DFT results

Calculations on a Si atom (bonded to 3 O at 1.61 to 1.72 Å and 1 C at 1.79 Å; 3.0 Å from the defect's centre; 0.4 Å into the amorphous SiO2 from the interface) at Si on C's site (charge +2; 2.6 Å into the 4H-SiC from the interface) in a stack of SiO$_{2}$ on a 4H-SiC(11$\bar{2}$0) substrate with PBEsol ΔSCF on HSE06 geometries (remark: atoms' shifts narrowly missed their lab check; one small model of the interface; includes a wider rearrangement of the stack; atoms move off their sites; the frozen core made Si's shifts 12% too large in test molecules) yield a final-state component of the Si 2p CLS vs. the same atom in the defect-free cell of 0.45 eV.
With PBEsol ΔSCF on HSE06 geometries, we obtain for a Si atom (bonded to 3 Si at 2.35 to 2.40 Å; 2.1 Å from the defect's centre; 7.6 Å into the Si from the other interface) at a Si vacancy (charge -1; spin moment 1 μB; 7.5 Å into the Si from the interface) in a stack of pseudomorphic Si$_{0.75}$Ge$_{0.25}$/Si(001) (remark: atoms' shifts narrowly missed their lab check; one small model of the interface; includes a move of the unpaired electrons, which photoemission may not show; the frozen core made Si's shifts 12% too large in test molecules; includes this model's interface dipole) a screening contribution to the Si 2p core-level shift, referenced to the average inside the Si$_{0.75}$Ge$_{0.25}$ without the defect of -0.40 eV.